{"formula": "[Ru(NH3)6]²⁺(aq)", "case": "octahedral, singlet", "xc": "ωB97M-V/SMD//B3LYP-D4 with no outer waters", "lowest Wiberg bond order from Ru to ammonia": 0.35, "highest Wiberg bond order from Ru to ammonia": 0.36}